{"compound": "cubic BN (F-43m) with S/(S+N) = 6.25% (5.3×10²¹ cm⁻³)", "system": "periodic array of neutral dopants, at the undoped r2SCAN lattice, no spin-orbit coupling", "method": "TASK on r²SCAN geometries", "remark": "not checked against measurements", "average energy of the resonant S d level in the conduction band (VBM = 0) [eV]": 8.04, "E_bottom(S d level in CB) − EV [eV]": 7.71, "top of the S d states in the conduction band, measured from the valence band maximum [eV]": 8.33, "filling factor of the S d level inside the conduction band (CB) [%]": 0.0, "degree of localisation on S of the S d level in the conduction band [%]": 34}